{"compound": "adsorbate-free Mo (110) facet", "system": "surface Mo atom (bonded to 10 Mo, and to Al of the adsorbate; level with the adsorbate-free surface's top heavy atom; one of 2 alike) beside reacted AlCl3 (split into AlCl (on Mo) and 2 × Cl (on Mo)), coverage 0.89 × 10¹⁴ cm⁻²", "method": "r2SCAN on r2SCAN+rVV10 geometries", "remark": "other products may be lower", "Bader effective charge of molybdenum in the ground state [e]": -0.34, "Bader charge on core-ionised Mo, counting the hole's positive charge [e]": -0.80, "spread of initial-state Mo 3d5/2 binding-energy shifts over like sites (maximum minus minimum) [eV]": 0.24}